Computed values

[HSE06 with charged-cell correction] Al/Ge co-doped 4H-SiC (N_Al = 10^20.2 cm⁻³, N_Ge = 10^19.8 cm⁻³, T_growth = 2075 °C, anion share = 0.9): acceptor level = 0.213 eV
[DFT-r2SCAN] magnesium peroxide in Pa3̄, No. 205: magnetic moment = 0.00 μB/atom
[DFT-r2SCAN] Hf8Ni9Sn8 in P-4m2: formation energy = -0.63 eV/atom
[DFT-r2SCAN] ReAl₁₂ in Im3̄, No. 204, (111) surface: surface energy = 1.27 J/m2